According to r²SCAN and r²SCAN+rVV10, Rb2AgNbS4 (space group No. 70) has an ε_s of 6.7.
At the r²SCAN with spin–orbit coupling level, conduction-band electrons in Na3SnSi3O9F (space group No. 12) shows a S (600 K, doping 1e+18 cm⁻³) of -501 μV/K, a S (600 K, doping 1e+19 cm⁻³) of -305 μV/K and a S (600 K, doping 1e+20 cm⁻³) of -130 μV/K.
At the r²SCAN with spin–orbit coupling level, holes in the valence band of wurtzite boron arsenide (space group No. 186) shows a S (600 K, doping 1e+18 cm⁻³) of 480 μV/K, a S (600 K, doping 1e+19 cm⁻³) of 290 μV/K and a S (600 K, doping 1e+20 cm⁻³) of 136 μV/K.
At the r²SCAN+U level, Ba2Mn2O5 (space group No. 55) (temp. 600 K) shows a lattice thermal conductivity κ_L of 3.2 W m⁻¹ K⁻¹, a k_L (no isotope scattering) of 3.2 W m⁻¹ K⁻¹, a κ_L at 100 nm grain size of 2.5 W m⁻¹ K⁻¹, a phonon thermal diffusivity of 1.1 mm²/s, an isochoric volumetric heat capacity of 2.79 MJ/(m³ K) and a heat-capacity-weighted anharmonic linewidth (% of frequency) of 4.1.
At the HSE06 with spin–orbit coupling level, holes in the valence band of AgBO2 (silver metaborate) (space group No. 122) shows a (PF/τ)_max (300 K) of 23 ×10¹⁰ W/(m K² s), a (PF/τ)_max (600 K) of 45 ×10¹⁰ W/(m K² s) and a (PF/τ)_max (900 K) of 49 ×10¹⁰ W/(m K² s).
At the DFT (r2SCAN) level, NiAs-type titanium monoselenide (space group No. 194) shows a main Raman peak position of 166 cm⁻¹.
According to r²SCAN+U, Bi2NiInO6 (space group No. 7) has a vibrational contribution to the free energy at 50 K of 51 meV atom⁻¹, a vibrational contribution to the free energy at 100 K of 48 meV atom⁻¹, a vibrational contribution to the free energy at 200 K of 36 meV atom⁻¹, a vibrational contribution to the free energy at 298 K of 14 meV atom⁻¹, a vibrational contribution to the free energy at 600 K of -90 meV atom⁻¹ and a vibrational contribution to the free energy at 1000 K of -286 meV atom⁻¹.
At the DFT (r2SCAN) level, Ba5Ru2O9Br2 (space group No. 194) (temp. 300 K) shows a 50% quantile of the κ_L-weighted phonon frequency distribution of 42 cm⁻¹ and a 90% quantile of the κ_L-weighted phonon frequency distribution of 292 cm⁻¹.